Simulation summary

Co1 Fe1 Ru4 Sc6 (space group P4/mmm, #123), superlattice with 2/2 periodicity / MACE-MPA-0 (machine-learned potential) / E_form: -0.43 eV/atom
S1 Se1 Y1 (space group Pmmm, #47), superlattice with 1/1 periodicity / r2SCAN meta-GGA / E_form: -1.90 eV/atom
C2 Cd1 Hg1 N4 (space group R-3m, #166), superlattice with 2/2 periodicity / PET-MAD-S 1.6 (machine-learned potential) / E_form: 0.17 eV/atom
Cu3 Li1 (space group Pm-3m, #221) / SCAN+rVV10 / E_form: -0.02 eV/atom